Simulation summary

- ZnPbBaO3 (Imm2, #44), external pressure of 2.5 GPa: PET-OMat-S (machine-learned potential) volume 16.8 Å³ per atom
- Co5PtFeMn (Pmmm, #47), under uniaxial strain of +1% in the [010] direction: PBE longest distance from Pt to its first shell of neighbours 2.616 Å, mean transverse strain -0.324 %
- GaIn2PAs2 (P-4m2, #115), +2% (001) biaxial strain, out-of-plane dimension fixed: PBEsol mean distance to the nearest neighbour 2.549 Å, shortest distance from Ga to its first shell of neighbours 2.462 Å, longest distance from Ga to its first shell of neighbours 2.513 Å
- BiPbAg2Ca4 (R-3m, #166): PET-OMAD-S (machine-learned potential) lowest optical phonon at the zone centre (negative if imaginary) 43.82 cm⁻¹
- ordered Ta1.6Nb0.4C (C2/m, #12): WC (remark: doubtful: the average over energy may be far from the value at the Fermi level itself, and can even change the other way) density of states within about 0.4 eV of the Fermi level 0.327 states/eV per atom
- Al2RuTi (Fm-3m, #225), external pressure of 4.5 GPa: PBE (remark: doubtful) net magnetic moment 0.11 μB per atom
- InAlN2 (Cm), +3% uniaxial strain along [100]: HSE06+D3(BJ) theoretical band gap 2.46 eV [experiment: Al0.5In0.5N (alloy, wurtzite, P63mc): optical gap 2.56 eV (film, sputtered on sapphire, degenerate n-type 10^20-10^21 cm-3, Burstein-Moss shifted)]
- AgW3Ta (Cm, #8): EAM (force field) volume 16.9 Å³ per atom